## orthorhombic PbBaO3 (Imma), initial space group C2/m
DFT-LDA results
remark: doubtful: it includes the strain energy of another functional's geometry
energy relative to the Imma structure: 0.01 meV/atom